First-principles data

DFT (PBEsol) predicts that PrAuSi [P63mc, hexagonal] has a magnetic moment per atom of 0.70 Bohr magnetons per atom.

rVV10 gives YTiBr2Cl4 [P1] a magnetic moment per atom of 0.12 Bohr magnetons per atom.

HSEsol gives VRuAuZn [F-43m, cubic] a magnetic moment per atom of 0.50 Bohr magnetons per atom.

DFT (PBEsol) predicts that VMoF6 [R-3, rhombohedral] (under uniaxial strain of +2.25% in the [11-20] direction, other dimensions fixed) has a magnetic moment per atom of 0.62 Bohr magnetons per atom.

TASK gives MnPtH6 [R-3] a magnetic moment per atom of 0.00 Bohr magnetons per atom.

DFT-LDA predicts that Co3InN [Pm-3m, cubic] has a magnetic moment per atom of 0.41 Bohr magnetons per atom.

LDA (VWN) gives 1T-vanadium diselenide a magnetic moment per atom of 0.16 Bohr magnetons per atom.

N12 predicts that Al2CoRh3Ni2 [Fmmm, orthorhombic] has a magnetic moment per atom of 0.28 Bohr magnetons per atom.